HgMnF6 (C2/m, no. 12) by r2SCAN+rVV10 (remark: doubtful) -> harmonic average of the effective mass of holes over crystal directions 3.695 m₀
MgPb4SSe4 (I4/m, no. 87), (001)-plane biaxial strain: +1% by PBEsol -> harmonic average of the effective mass of holes over crystal directions 0.180 m₀, strain energy 2.165 meV per atom, average in-plane normal stress (+ tensile, − compressive) 1.383 GPa
TlAu2BiCl6 (R-3, no. 148) by r²SCAN -> harmonic average of the effective mass of holes over crystal directions 1.781 m₀
Sr2AuO2I (R-3m, no. 166) by LAK (remark: doubtful) -> harmonic average of the effective mass of holes over crystal directions 6.611 m₀
C32H30O8S2 (P-1, no. 2) by rVV10 (remark: doubtful) -> harmonic average of the effective mass of holes over crystal directions 5.162 m₀
chalcostibite copper antimony disulphide (Pnma, no. 62), ε_[010] = -3.6%, uniaxial by PBEsol -> harmonic average of the effective mass of holes over crystal directions 0.710 m₀, strain energy 7.347 meV per atom, uniaxial stress (tension positive) -3.246 GPa
NiPtF6 (P312) by PBEsol (remark: doubtful) -> harmonic average of the effective mass of holes over crystal directions 6.038 m₀
wurtzite CdTe (P63mc), +3.6% shear strain between [11-20] and [1-100] by mTASK -> harmonic average of the effective mass of holes over crystal directions 0.337 m₀; vs experiment: unstrained CdTe (zincblende, F-43m): hole mass = 0.66 m_e
Ba2ZrSnO6 (P4/mmm, no. 123) by r2SCAN+rVV10 (remark: doubtful) -> harmonic average of the effective mass of holes over crystal directions 1.191 m₀
Ga5Al3Te3Se5 (P3m1), at 1 GPa by rev-vdW-DF2 -> harmonic average of the effective mass of holes over crystal directions 0.249 m₀
C8H12O4 (P-1), at 4 GPa by optB88-vdW (remark: doubtful) -> harmonic average of the effective mass of holes over crystal directions 2.160 m₀
Mg3ZnAl2P2N8 (P1, no. 1) by AM05 (remark: doubtful) -> harmonic average of the effective mass of holes over crystal directions 1.332 m₀
Al2Ge2O7 (C2/c, no. 15) by PBEsol (remark: doubtful) -> harmonic average of the effective mass of holes over crystal directions 4.426 m₀
YAgSeTe (R-3m, no. 166) by GAM -> harmonic average of the effective mass of holes over crystal directions 0.670 m₀
wurtzite cadmium(II) selenide (P63mc, no. 186), sheared by +2.25% between the [0001] and [11-20] axes by PBEsol -> harmonic average of the effective mass of holes over crystal directions 0.164 m₀, strain energy 0.572 meV per atom, shear stress 0.290 GPa; vs experiment: unstrained CdSe (P63mc): hole mass = 0.6 m_e (density-of-states)
C6H4BrNO3 (P21/c, no. 14) by r2SCAN+D3(BJ) -> harmonic average of the effective mass of holes over crystal directions 1.419 m₀